Computed values

Formula; Symmetry; System; Functional; Result
Ni2Cu3Bi3; P3, #143; -; r2SCAN+rVV10; energy of formation 0.04 eV per atom
Hf4Mn2In5; P2/m, #10; -; PBEsol+DMFT at 600 K with a fixed double counting; magnetic ions' share of the states at the poorer edge of the gap by DMFT, taken as 0 if there is no gap or a wide band sets it 0.00 %
FeBi3(001) slab; Pnma, #62; -; r2SCAN+rVV10; work function 3.98 eV
WNi3Cu2; Pmc21; -; r2SCAN; computed band gap 0.00 eV
CeMnCl6; P42nm, #102; -; r2SCAN+U; energy of formation -1.95 eV per atom
MgAl2SiN4; Pc, #7; -; r2SCAN; energy of formation -1.48 eV per atom
Mn2AuAl; Fm-3m, #225; -; r2SCAN; net moment 0.00 μB per atom
CaFe6O10; P-1, #2; -; r2SCAN+U; "largest atomic moment 3.99 μB; magnetisation 0.00 T; lead of parallel spins over the best other order -213 meV per magnetic atom"
Ca2CoAlO5; P21/c; -; r2SCAN+U; volume 11.8 Å³ per atom
CaLa2IrO6; Pc, #7; -; r2SCAN; energy of formation -2.69 eV per atom
Cu5CoSc6O13; Amm2, #38; -; r2SCAN+U; net moment 0.00 μB per atom
Ga2Mo3O12 (gallium molybdate); Pbcn, #60; no spin; r2SCAN+U; density 3.79 g/cm³